First-principles data

Crystal	Space group	Method	Remark	Electron effective mass [m_e]
BaSnS3	C2/m	hybrid DFT (HSE06)	-	0.71
Ba2Nb2O7	C2/m	DFT (r2SCAN)	-	0.58
In2AlGaTe6	P1	PBEsol+D3(BJ)	doubtful	0.32
Sc4SeS3Cl4	Fmm2	r2SCAN+rVV10	doubtful	2.80
Mg3BeSe4	P-43m	hybrid DFT (HSE06)	-	0.21
Sn5Pb3O12	P1	DFT (r2SCAN)	-	1.12
Na2TlNbO4	I-42m	GAM	-	0.69
CdPbO3	R-3	r2SCAN+rVV10	doubtful: the gap is so narrow that the bands may be inverted	0.12
Li2YSbTeSe3	Pm	DFT (PBEsol)	-	0.31
CaAlGeH	P3m1	TASK	-	0.32
Al2AsSb	R3m	DFT (r2SCAN)	-	0.13
HgCaC4N4S4	I-4	vdW-DF3-opt1	-	1.54
In3Ga2Al2P7	I-4m2	DFT-LDA	-	0.30
Ag4C2SO5	Pm	r2SCAN+D4	-	1.26
MgY2O4	Cmcm	DFT (r2SCAN)	-	0.94
Mg2AlBiO6	R3	PBEsol+D3	-	0.38
CaIn2PbCl6	R3	DFT (r2SCAN)	-	1.30
Cs2LiAlCl6	Fm-3m	vdW-DF-cx	-	0.52
Pt2S2ClF3	P1	vdW-DF3-opt1	doubtful	0.94
GeBi2Se4	R3m	hybrid DFT (HSE06)	-	0.22
AgLaF4	P4/mmm	DFT-LDA	-	0.53
NaIrS2	P-3m1	TASK	-	0.50
ZnY2O4	Fd-3m	DFT (PBEsol)	-	0.34
HgZn2S3	P6_3mc	hybrid DFT (HSE06)	-	0.16
Ag2Zn2In2Te3Se3	P1	DFT (r2SCAN)	doubtful: the gap is so narrow that the bands may be inverted	0.07
Na2MnSnTe4	P-4	DFT (PBEsol)	-	0.65
MgHg2S3	Cmc21	DFT (PBEsol)	-	0.11
CsScS2O8	P-3m1	DFT-LDA	-	1.08
Hg2GeTe4	I-4	DFT (r2SCAN)	-	0.06
Mg2PdO4	Cmmm	DFT (PBEsol)	doubtful	0.74
Ga3BP4	Amm2	WC	doubtful	0.40
MgBe2ZnSeS3	Cm	DFT (r2SCAN)	-	0.43